Task: estimate the PBEsol result for Y11Ga20TiO48 (F222, no. 22) (remark: the magnetic order is undecided).
Answer: net magnetization 0.01 μB/atom